CsRbZrCl6 (F-43m), -1.6% uniaxial strain along [110] by PBE => energy relative to the unstrained cell 0.448 meV/atom, uniaxial stress, positive in tension -0.215 GPa
ordered Sn0.125Si0.875C (R3m, No. 160), [0001] axis strained uniaxially by -1.5% by PBE => energy relative to the unstrained cell 3.911 meV/atom, uniaxial stress, positive in tension -7.436 GPa